| crystal | symmetry | method | volume [A^3/atom] |
|---|---|---|---|
| Co2NiGa3 | P4/mmm | DFT (PBEsol) | 12 |